Computed values

At the r²SCAN+rVV10 level, the band of the bend of OH bonded to two Hf (the 3rd highest in wavenumber of 6 such; 3 modes per cell) on a-HfO₂ with 6.7 surface OH sites per nm² (A_cell = 1.2 nm²) (remark: not checked against measurements; one small patch, and a learned potential made the glass) shows an infrared intensity per cell for polarization perpendicular to the surface of 24 km/mol.
At the PBEsol level, the band of the Si-O stretch of O bonded to Hf and Si (mixed with the Hf-O stretch of O bonded to Hf and Si; one mode per cell) at the reacting site after the step O-Hf(C5H5)(NMe2)2* → O-HfH(C5H5)(NMe2)* + MeN=CH2 (earlier: HfCp(NMe2)3 binds at O-H and loses NMe2 as HNMe2) on hydroxylated (101) face of α-cristobalite SiO₂ with 4.9 OH nm⁻² present as single silanols (A_cell = 1.6 nm²) (remark: not checked against measurements; the product may have lower forms) shows an infrared intensity per cell for polarization perpendicular to the surface of 380 km/mol.
At the PBEsol level, the band of the rock of NH2 bonded to Si (the higher in wavenumber of 2 such; one mode per cell) at the reacting site after the step N-H* + Hf(NMe2)4 → N-Hf(NMe2)3* + HNMe2 on amorphous Si₃N₄ with surface NH₂ (4.3 nm⁻²) and NH (4.3 nm⁻²) (A_cell = 1.2 nm²) (remark: not checked against measurements; one small patch, and a learned potential made the glass; the product may have lower forms; rough, from few k-points) shows an I_IR per cell (in-plane, x + y) of 110 km/mol.
At the PBEsol level, the band of the in-plane vibration of H bonded to three Ru (the higher in wavenumber of 2 such; one mode per cell) at the reacting site before the step C5H5* + H* → CpH (earlier: CpH dissociates at a bond to H) on pristine Ru(0001) (A_cell = 1.0 nm²) (remark: not checked against measurements) shows an infrared intensity per cell for polarization perpendicular to the surface of 0.3 km/mol.
At the r²SCAN+rVV10 level, the band of the C-C stretch of CH3 bonded to C (mixed with the rock of CH3 bonded to C; one mode per cell) at the reacting site after the step O-H* + Ru(EtCp)2 → O-Ru(EtCp)* + EtCpH on α-Al₂O₃(0001) (hydroxylated, bridging OH: 15.3 nm⁻²) (A_cell = 1.4 nm²) (remark: not checked against measurements; the product may have lower forms) shows an infrared intensity per cell for polarization perpendicular to the surface of 0.0 km/mol.
At the r²SCAN+rVV10 level, the band of the O-H stretch of OH bonded to Ga (the higher in wavenumber of 2 such; one mode per cell) at the reacting site after the step O-GaMe2* + H2O → O-GaMe(OH)* + CH4 (earlier: GaMe3 binds at O-H and loses Me as CH4) on amorphous InGaZnO4 with 6.9 OH per nm² (1.2 nm² cell) (remark: not checked against measurements; one small patch, and a learned potential made the glass; the product may have lower forms) shows an infrared intensity per cell for polarization perpendicular to the surface of 1.5 km/mol.
According to rev-vdW-DF2, the band of the Si-H stretch of SiH bonded to three Si (2 modes per cell) beside the reacting site before the step SiH2Cl2(g) → SiHCl2* + H* (at two bonded surface atoms (bare Si and bare Si)) on otherwise hydrogen-terminated Si(110) surface (A_cell = 1.3 nm²) (remark: not checked against measurements) has an infrared intensity per cell for polarization perpendicular to the surface of 19 km/mol.
According to rev-vdW-DF2, the band of the symmetric C-H stretch of CH2 bonded to C and Ir (mixed with the antisymmetric C-H stretch of CH3 bonded to C; one mode per cell) at the reacting site before the step Et* + H* → C2H6 (earlier: C2H6 dissociates at a bond to H) on pristine Ir(111) (A_cell = 1.0 nm²) (remark: not checked against measurements) has an infrared intensity per cell for polarization perpendicular to the surface of 7.9 km/mol.